Computed values

With optB88-vdW, we obtain for ZrPtGa [P6̄2m] (remark: doubtful: it includes the strain energy of another functional's geometry) a formation energy from the elements of -0.97 eV/atom.
Calculations on Ni_Fe (site 4 of 4) in NbMo₃Fe₈ [P3m1] (1 in 24) with optPBE-vdW (remark: doubtful: it includes the strain energy of another functional's geometry) yield an energy of substitution of 0.17 eV.